Computed values

Formula	Symmetry	Case	Theory	Remark	Result
Mo$_{2}$Cr intermetallic	I4/mmm, #139	(110) facet, 8.7 Å thin film	rVV10	doubtful	mean density of states in a window of roughly ±0.2 eV centred on E$_{F}$ 1.042 states/eV per atom
TiMo$_{2}$ intermetallic	Fmmm, #69	-	r²SCAN+rVV10	-	mean density of states in a window of roughly ±0.2 eV centred on E$_{F}$ 0.974 states/eV per atom; mean Fermi velocity ⟨v$_{F}$⟩ 4.737 10⁵ m/s